Simulation summary

EAM (force field) gives CoNiPd2 (P2/m) an enthalpy of mixing ΔH_mix from the R-3m end members CoPd and NiPd of 0.541 meV/atom.